Simulation summary

DFT (r2SCAN) run on B2 C1 Ge1 Pb1 (Ima2) finished: density of states within about 0.2 eV of the Fermi level = 0.151 states/eV per atom
DFT-PBE run on ordered Ta0.5Nb0.5P (P-6m2), at 3 GPa finished: density of states at the Fermi level = 0.639 states/eV per atom, mean Fermi velocity = 3.312 10⁵ m/s